r²SCAN's bands fitted to HSE06's (with spin-orbit coupling) run on Cu2InAlSeS3 [P1] finished: band gap used in the calculation (HSE06 with spin-orbit coupling) = 1.88 eV
DFT (r2SCAN) run on 4H-silicon carbide (10-16) (remark: may be polar) finished: γ_surf = 3.5 J/m² [measured: SiC (hexagonal, P63mc): mean surface energy = 3 J/m²]
r²SCANh run on NaTlS2 [Pna2_1, no. 33] finished: electronic dielectric constant = 4.84, minimum optical phonon frequency at q = 0 = 36 cm^-1, highest zone-centre vibrational frequency including the LO shift = 322 cm^-1
DFT (r2SCAN) run on Pt6Si5 (115) [P2_1/m, no. 11] finished: γ_surf = 1.6 J/m²
ensemble Monte Carlo (on r²SCAN's valleys corrected by HSE06, with an input set by hand) run on chalcopyrite MgSnP2, bands: hse06, direction: fastest, kelvin: 300, field: 100, length: 50, height: 0.55 (remark: with an input chosen by hand) finished: peak drift velocity vp of electrons = 1.756 10⁷ cm/s, E-field to attain 90% of max. electron velocity = 21 kV/cm, field Ep at the maximum of the electron velocity-field characteristic = 29 kV/cm, electron drift velocity reduction from E_peak to 2E_peak = 31 %, electron drift velocity vd at E = 100 kV/cm = 0.86 10⁷ cm/s, average energy per electron in an electric field of 100 kV/cm = 0.530 eV
Boltzmann equation in r²SCAN, with Sr's mass set to 137.3 run on SrSiN2 [P2_1/c, no. 14], temperature: 300, mass of: Sr, mass: 137.3 finished: share of κ_lat due to interband phonon tunnelling at 300 K (r2SCAN, Boltzmann equation, mass substitution on one element) = 7.90 %, four-phonon contribution to the total scattering rate of heat-carrying phonons at 300 K with one element's mass modified (BTE, r2SCAN) = 10.0 %, mean free path Λ50 at which the normalized cumulative κ_lat reaches 0.5 (r²SCAN BTE, one element's mass modified, T = 300 K) = 4.8 nm, κL along a at 300 K (BTE, r2SCAN, one element's mass modified) = 3.14 W/(m·K), b-axis lattice thermal conductivity at 300 K (BTE, r2SCAN) with the atomic mass of one element changed = 4.08 W/(m·K), κph ∥ c (300 K, phonon BTE, DFT-r2SCAN, modified mass for one element) = 5.14 W/(m·K)
Boltzmann equation in r²SCAN run on Mn4RhS8 [C2/m, no. 12] finished: off-diagonal fraction κOD/κL at 300 K (BTE, r2SCAN) = 3.84 %, average relative linewidth ⟨Γ/ω⟩ at 300 K from the r2SCAN phonon Boltzmann equation = 1.24 %
r²SCAN with the gap of HSE06, with independent particles run on TiVO3 [R-3, no. 148] finished: optical constant k of the film at 365 nm = 0.15, thin-film refractive index (n) at λ = 365 nm = 1.34